First-principles data

Formula; System; Method; Remark; Result
amorphous In-Ga-Zn oxide (In:Ga:Zn = 5:1:3); "O atom (of a hydroxyl; neighbours Zn at 1.96 Å (which has 4 O), In at 2.20 Å (6 O), In at 2.63 Å (6 O); H at 0.997 Å; 1.0 Å from the defect) at interstitial H (charge +1; as a hydroxyl; nearest metals Zn at 2.4 Å, In at 2.5 Å, In at 2.8 Å, In at 3.0 Å and In at 3.1 Å)"; r2SCAN with a full core hole; "such values missed their lab check; a learned potential made the glass"; "O K-edge XAS onset shift vs. the same atom in the defect-free structure 1.85 eV; O K-edge NEXAFS centroid shift referenced to the same atom without the defect 0.86 eV"
metal–insulator–metal stack of o-Hf0.5Zr0.5O2 with W(001) as both electrodes; "W atom (bonded to 1 O at 2.25 Å, 8 W at 2.60 to 3.35 Å and 1 Hf at 3.37 Å; in the electrode's outer plane that the polarization points towards) in a stack"; r2SCAN ΔSCF; "atoms' shifts narrowly missed their lab check; one small model of the interface"; "E_B(W 4f7/2) relative to E_F, calibrated to one measured peak 30.66 eV; W 4f core-level shift (CLS) with respect to the mean line inside the electrode -0.30 eV"
amorphous oxide with a metal composition of In:Ga:Zn = 2:1:1; "Zn atom (bonded to 4 O; 3.49 Å from the defect) at an O vacancy (charge 0; the missing O was bonded to 2 Ga and 1 Zn; nearest metals Zn at 1.5 Å, Ga at 1.6 Å, Ga at 2.3 Å, Ga at 2.5 Å and Ga at 3.4 Å)"; LAK on r2SCAN geometries; "such values missed their lab check; a learned potential made the glass; the sign means little, as η is near 1"; ⁶⁷Zn C_Q 5.9 MHz
Ca interstitial in a-Si3N4; E_F = E_g/2 above the VBM; r²SCAN; "not checked against measurements; a learned potential made the glass; no lower charge was tried; the guest binds to a flaw of the glass in some cells"; energetically favored charge state 0.00 e
a-Ta2O5 with an OH site density of 4.7 sites/nm²; "reaction O-H* + Ru(tmm)(CO)3 → O-Ru(CO)3(tmm·H)* (Ru(tmm)(CO)3 = tricarbonyl(trimethylenemethane)ruthenium) at a full inhibitor layer of ethanol (bound by EtOH + OH* → C2H5O* + H2O; 4.7 per nm²), less one molecule per cell,, cell footprint 1.27 nm², gas pressure set to 10 Pa"; transition-state theory on optB88-vdW//r2SCAN+rVV10; "not checked against measurements; one patch of a glass that a learned potential made; the product can fall back, so it assumes a further step that takes 1 s; the slab has a lower form; with estimated vibrations"; "base-10 logarithm of the per-site net rate in s⁻¹ at 150 °C, assuming no competing reactions -6.5; base-10 logarithm of the per-site net rate in s⁻¹ at 250 °C, assuming no competing reactions -6.1; base-10 logarithm of the per-site net rate in s⁻¹ at 350 °C, assuming no competing reactions -7.3"
GaN(10-10), with one F on each top Ga and one H on each top N; "band of the antisymmetric Ga-N stretch of NH bonded to three Ga (mixed with the skeletal bend at NH bonded to three Ga; skeletal bend at Ga bonded to F and three N; 11 modes per cell), supercell cross-section 1.0 nm²"; r2SCAN+rVV10; less sure, as it couples to atoms that were held; weight of the assigned motion in the band 60 %
OH⁻-induced Si–Si cleavage of SiH(OH)2-SiH3 in water (cluster model for Si); microsolvated by 3 extra waters, 1 mol/L etchant, associative route; r2SCAN-D4/SMD//B3LYP-D4; this method missed its lab check; "reactant-complex free energy at 25 °C, referenced to the free reactants -18.7 kJ/mol; first transition-state free energy with respect to infinitely separated reactants (silicon–oxygen bond formation and hydrogen transfer, 25 °C) 23.9 kJ/mol; Gibbs free energy of the first intermediate (adduct) relative to the separated reactants at 25 °C 3.3 kJ/mol; relative Gibbs energy of TS2 (Si-Si cleavage, 25 °C, separated reactants = 0) 11.9 kJ/mol; Gibbs free energy of the second intermediate (bond cleaved, new group on the central atom) relative to the separated reactants at 25 °C -29.3 kJ/mol; TS3 free energy referenced to the free reactants (H transfer, 25 °C) -31.7 kJ/mol"
gas-phase dissociative ionization e⁻ + MoCp(NH2)2 → Mo(NH2)2⁺ + Cp + 2 e⁻; -; r2SCAN-D4//ωB97X-D3(BJ); "not checked against measurements; a ground state's spin is unsure"; thermochemical reaction threshold ΔE(0 K) 10.03 eV
gas-phase dissociation HfI(NMe2)3⁺ → Hf(NMe2)3 + I⁺; -; ωB97M-V//ωB97X-D3(BJ); "not checked against measurements; includes a large, rough spin-orbit shift"; energy change on dissociation at 0 K 7.04 eV
H-terminated GaP(001)-(2×2); "reaction AsH3(g) + H* → AsH2* + H2(g) (exchange with a surface group; the molecule's H atom bonds to the surface group's H atom, and the rest of the molecule stays on the surface) at a surface P atom, 1 H/dimer, cell area 1.18 nm²"; transition-state theory on r2SCAN+rVV10; not checked against measurements; "log10(rate/s⁻¹) per free site from the gas at 1 Torr, 400 °C -5.7; log10(rate/s⁻¹) per free site from the gas at 1 Torr, 550 °C -4.1; log10(rate/s⁻¹) per free site from the gas at 1 Torr, 700 °C -3.0; lg(k/s⁻¹), adsorbed state → TS, at 400 °C 2.2; lg(k/s⁻¹), adsorbed state → TS, at 550 °C 3.9"
native copper oxide modeled as Cu2O(100) with 5.6 bridging OH nm⁻²; "reaction Ru(EtCp)2 → C14H17Ru* + H* (by C-H scission; Ru(EtCp)2 = bis(ethylcyclopentadienyl)ruthenium) at a full inhibitor layer of aniline (bound by aniline + OH* → C6H6N* + H2O; 4.2 per nm²), cell footprint 1.43 nm², gas pressure set to 10 Pa"; transition-state theory on HSE06-D3(BJ)//r2SCAN+rVV10; "not checked against measurements; a surface atom is drawn up, over an unknown barrier; from a constrained structure, not a true saddle; the final products' energy is unknown; with estimated vibrations"; "base-10 logarithm of the per-site net rate in s⁻¹ at 150 °C, assuming no competing reactions -37.4; base-10 logarithm of the per-site net rate in s⁻¹ at 250 °C, assuming no competing reactions -30.3; base-10 logarithm of the per-site net rate in s⁻¹ at 350 °C, assuming no competing reactions -25.5"
Mg-on-Si substitutional defect at a C11b MoSi2 (112)/[1-10] symmetric tilt boundary; with 1.22 solute atoms per square nanometre; LAK + Landauer transport; "the same calculation in r2SCAN missed its lab check on pure metals' clean boundaries; the functionals differ widely on the added resistance; may not be converged; sensitive to the cell, as the crystal has few channels"; "ΔRA relative to the clean boundary 5.3 fΩ m²; RA 21.7 fΩ m²; mean reflection coefficient for electrons 71.6 %; Landauer conductance divided by cross-sectional area 0.03305 ×10¹⁵ S/m²"
one Si adatom on pristine θ-TaN(0001) with Ta termination; -; RPBE; not checked against measurements; E_ad, free-atom reference (negative for exothermic adsorption) -5.022 eV
rhombohedral LaAlO3; vacancy–H defect pair (V_O–H_i), charge +1, C2 symmetry, local vibrational mode: the 2nd highest of 3; RPBE at r2SCAN's lattice; the H fills the vacancy; harmonic frequency calculated in the 80-atom host supercell with one k-point 1007 cm^-1
zincblende Ga0.75Sc0.25N with 2.08% Y cation substitution; σ = 0, single SQS configuration, Ga35Sc12YN48; LDA; not checked against measurements; unit-cell parameter a 4.559 Å
Mg-Ti co-doped wurtzite AlN with 16.7% Mg and 16.7% Ti on the cation sites; σ = 0, single SQS configuration, Al32Mg8Ti8N48; r2SCAN+rVV10; -; "average volume per cation 21.99 Å³; unit-cell c/a ratio 1.571; average internal parameter u 0.3866"